| Crystal | Symmetry | System | Theory | Remark | Result | experiment |
|---|---|---|---|---|---|---|
| MgGeS2 | R-3m, #166 | - | DFT-r2SCAN | - | volumetric mass density 3.529 g cm⁻³; average nearest-neighbor distance 2.644 Å; a-axis length 3.770 Å; length of lattice vector c 18.48 Å; average S-site bond length (6 nearest neighbors) 2.667 Å | - |
| vacancy-ordered double perovskite cesium hafnium bromide | Fm-3m, #225 | - | DFT-PBEsol | - | volumetric mass density 4.891 g cm⁻³; average nearest-neighbor distance 2.872 Å; a-axis length 10.79 Å; average bond length from Cs to its 12 closest atoms 3.814 Å | a = 10.91 Å (K2PtCl6 type) |
| Ag2LiRhH6 | Fm-3m, #225 | - | DFT-r2SCAN | - | volumetric mass density 6.313 g cm⁻³; average nearest-neighbor distance 1.836 Å; a-axis length 7.040 Å; average bond length from Ag to its 12 closest atoms 2.492 Å | - |
| AuCu2Sn | Amm2 | - | DFT-r2SCAN | - | volumetric mass density 11.50 g cm⁻³; average nearest-neighbor distance 2.672 Å; a-axis length 4.274 Å; b-axis length 5.893 Å; length of lattice vector c 10.15 Å; average Au-site bond length (12 nearest neighbors) 2.846 Å | - |
| HgBe2ZnS2Se2 | Cmm2, #35 | - | DFT-HSE06 | - | volumetric mass density 5.330 g cm⁻³; average nearest-neighbor distance 2.261 Å; a-axis length 7.491 Å; b-axis length 7.608 Å; length of lattice vector c 5.533 Å; average bond length from Zn to its 4 closest atoms 2.416 Å | - |
| CaSrSi | F-43m, #216 | - | DFT-r2SCAN | - | volumetric mass density 2.546 g cm⁻³; average nearest-neighbor distance 3.207 Å; a-axis length 7.407 Å; average Sr-site bond length (4 nearest neighbors) 3.207 Å | - |
| Mg2CuZnO4 | Pmm2, #25 | - | rVV10 | - | volumetric mass density 4.429 g cm⁻³; average nearest-neighbor distance 1.970 Å; a-axis length 4.155 Å; b-axis length 6.719 Å; length of lattice vector c 3.243 Å; average Cu-site bond length (4 nearest neighbors) 2.008 Å | - |
| KRbAuBr3I | Pm, #6 | - | DFT-r2SCAN | - | volumetric mass density 4.302 g cm⁻³; average nearest-neighbor distance 2.860 Å; a-axis length 7.608 Å; b-axis length 4.462 Å; length of lattice vector c 7.841 Å; lattice angle β of the conventional cell 93.75 deg | - |
| Pt4Pd5Au3 | Cm, #8 | - | DFT-r2SCAN | - | volumetric mass density 16.86 g cm⁻³; average nearest-neighbor distance 2.776 Å; a-axis length 9.656 Å; b-axis length 5.583 Å; length of lattice vector c 6.953 Å; lattice angle β of the conventional cell 90.17 deg | - |
| CeNiAs | P63/mmc, #194 | - | DFT-PBEsol | - | volumetric mass density 8.180 g cm⁻³; average nearest-neighbor distance 2.571 Å; a-axis length 4.039 Å; length of lattice vector c 7.868 Å; average Ce-site bond length (12 nearest neighbors) 3.051 Å | - |
| Ti2Ge | P4/nmm | - | DFT-r2SCAN | - | volumetric mass density 5.738 g cm⁻³; average nearest-neighbor distance 2.626 Å; a-axis length 3.697 Å; length of lattice vector c 7.129 Å; shortest distance between titanium and a neighbouring atom 2.614 Å | - |
| MgSc3Co2 | P4/mmm, #123 | - | DFT-PBEsol | - | volumetric mass density 4.394 g cm⁻³; average nearest-neighbor distance 2.722 Å; a-axis length 3.108 Å; length of lattice vector c 10.84 Å; average Co-site bond length (8 nearest neighbors) 2.670 Å | - |
| A15 Ta3Au | Pm-3n | -0.5% biaxial strain in the (001) plane | DFT-r2SCAN | - | volumetric mass density 17.50 g cm⁻³; average nearest-neighbor distance 2.672 Å; d_min(Au–first shell) 2.899 Å; maximum first-shell Au–neighbour separation r_max 2.915 Å; strain perpendicular to the (001) plane 0.288 % | - |
| CsCaAs | P4/nmm, #129 | - | DFT-r2SCAN | - | volumetric mass density 3.680 g cm⁻³; average nearest-neighbor distance 3.235 Å; a-axis length 5.190 Å; length of lattice vector c 8.305 Å; average first-shell bond length around the Cs site 3.748 Å | - |
| Ag2LiAsTe4 | I-4, #82 | - | DFT-r2SCAN | - | volumetric mass density 5.409 g cm⁻³; average nearest-neighbor distance 2.669 Å; a-axis length 6.352 Å; length of lattice vector c 12.29 Å; average bond length from Te to its 4 closest atoms 2.723 Å | - |
| Ti3Pd | Cmcm, #63 | - | DFT-r2SCAN | - | volumetric mass density 6.349 g cm⁻³; average nearest-neighbor distance 2.667 Å; a-axis length 6.356 Å; b-axis length 9.357 Å; length of lattice vector c 4.398 Å; average Pd-site bond length (8 nearest neighbors) 2.754 Å | - |
| Ag2Cu4AsPS8 | Pm, #6 | - | DFT-HSE06 | - | volumetric mass density 4.461 g cm⁻³; average nearest-neighbor distance 2.225 Å; a-axis length 6.255 Å; b-axis length 7.748 Å; length of lattice vector c 6.393 Å; lattice angle β of the conventional cell 90.02 deg | - |
| Ti2Ta3VC4 | C2, #5 | - | DFT-r2SCAN | - | volumetric mass density 9.924 g cm⁻³; average nearest-neighbor distance 2.105 Å; a-axis length 5.289 Å; b-axis length 9.290 Å; length of lattice vector c 5.289 Å; lattice angle β of the conventional cell 108.3 deg | - |
| Y6AlGaN2 | Fm-3m, #225 | - | DFT-r2SCAN | - | volumetric mass density 5.089 g cm⁻³; average nearest-neighbor distance 2.573 Å; a-axis length 9.506 Å; average bond length from Ga to its 12 closest atoms 3.361 Å; average bond length from Al to its 12 closest atoms 3.361 Å | - |
| BiSbNb2O8 | Cm, #8 | - | DFT-HSE06 | - | volumetric mass density 6.311 g cm⁻³; average nearest-neighbor distance 1.954 Å; a-axis length 14.96 Å; b-axis length 3.902 Å; length of lattice vector c 5.810 Å; lattice angle β of the conventional cell 90.97 deg | - |
| AuAlS2 | Ibam, #72 | - | r2SCAN+D3(BJ) | - | volumetric mass density 5.634 g cm⁻³; average nearest-neighbor distance 2.289 Å; a-axis length 6.343 Å; b-axis length 8.953 Å; length of lattice vector c 5.980 Å; shortest distance between gold and a neighbouring atom 2.335 Å | - |
| TiSn2Se6 | C2/m, #12 | - | r2SCAN+D3(BJ) | - | volumetric mass density 5.575 g cm⁻³; average nearest-neighbor distance 2.634 Å; a-axis length 13.86 Å; b-axis length 3.737 Å; length of lattice vector c 9.069 Å; lattice angle β of the conventional cell 105.6 deg | - |
| YPb2BiO6 | C2/m, #12 | - | DFT-r2SCAN | - | volumetric mass density 8.837 g cm⁻³; average nearest-neighbor distance 2.205 Å; a-axis length 10.24 Å; b-axis length 5.973 Å; length of lattice vector c 6.081 Å; lattice angle β of the conventional cell 125.2 deg | - |
| Ca2BN2H | R-3m | - | DFT-HSE06 | - | volumetric mass density 2.111 g cm⁻³; average nearest-neighbor distance 1.901 Å; a-axis length 3.766 Å; length of lattice vector c 23.06 Å; average Ca-site bond length (3 nearest neighbors) 2.327 Å | Ca2BN2H (orthorhombic, Pnma): density 2.365 g/cm³ (calculated from X-ray cell) |
| CdSiPAs | I212121, #24 | - | DFT-r2SCAN | - | volumetric mass density 4.537 g cm⁻³; average nearest-neighbor distance 2.369 Å; a-axis length 5.763 Å; b-axis length 5.843 Å; length of lattice vector c 10.71 Å; average Cd-site bond length (4 nearest neighbors) 2.608 Å | - |
| CaZnSi3 | I4mm, #107 | - | DFT-r2SCAN | - | volumetric mass density 3.442 g cm⁻³; average nearest-neighbor distance 2.595 Å; a-axis length 4.409 Å; length of lattice vector c 9.418 Å; average Zn-site bond length (5 nearest neighbors) 2.491 Å | - |
| Y2NiSi | Amm2, #38 | - | DFT-r2SCAN | - | volumetric mass density 5.136 g cm⁻³; average nearest-neighbor distance 2.697 Å; a-axis length 4.047 Å; b-axis length 3.985 Å; length of lattice vector c 10.61 Å; average Ni-site bond length (2 nearest neighbors) 2.452 Å | - |
| Ba2SrPbTe4 | P2/m, #10 | - | DFT-r2SCAN | - | volumetric mass density 5.587 g cm⁻³; average nearest-neighbor distance 3.385 Å; a-axis length 8.376 Å; b-axis length 4.841 Å; length of lattice vector c 8.395 Å; lattice angle β of the conventional cell 109.5 deg | - |
| RbCsIn2Se4 | P-6m2 | - | DFT-r2SCAN | - | volumetric mass density 5.332 g cm⁻³; average nearest-neighbor distance 2.978 Å; a-axis length 4.115 Å; length of lattice vector c 16.23 Å; average In-site bond length (6 nearest neighbors) 2.805 Å | - |
| Pd2CuGa | P4/mmm, #123 | - | DFT-r2SCAN | - | volumetric mass density 10.45 g cm⁻³; average nearest-neighbor distance 2.641 Å; a-axis length 3.981 Å; length of lattice vector c 3.470 Å; average Pd-site bond length (12 nearest neighbors) 2.699 Å | - |
| cesium magnesium iodide | P63/mmc, #194 | - | DFT-r2SCAN | - | volumetric mass density 4.256 g cm⁻³; average nearest-neighbor distance 3.170 Å; a-axis length 8.298 Å; length of lattice vector c 7.039 Å; average I-site bond length (2 nearest neighbors) 2.925 Å | - |
| MnInAl | P42/mmc, #131 | - | DFT-PBEsol | not the ground state | volumetric mass density 6.070 g cm⁻³; average nearest-neighbor distance 2.604 Å; a-axis length 4.423 Å; length of lattice vector c 5.502 Å; average In-site bond length (6 nearest neighbors) 2.653 Å | - |